| Crystal | Case | Functional | Remark | Result |
|---|---|---|---|---|
| amorphous SiO2 with 4.1 OH/nm² | H2 adsorbed on a full inhibitor layer of hexamethyldisilazane (bound by SiMe3(NHSiMe3) + H* → SiC3H9* + SiC3H11N; 2.8 per nm²), 1.45 nm² surface unit cell | optB88-vdW//r2SCAN+rVV10 | r2SCAN+rVV10 missed its lab check on layers' densities and losses; one patch of a glass that a learned potential made; the slab has a lower form | molecular adsorption energy (negative if bound) -0.05 eV |
| amorphous indium gallium zinc oxide (In:Ga:Zn = 4:1:1 in atomic ratio) with interstitial hydrogen | 174-atom cell, configuration 4 | HSE06 | a learned potential made the glass; the activation energy is too high, to judge by measurements | long-range migration barrier from the deepest site (charge +1) 1.47 eV |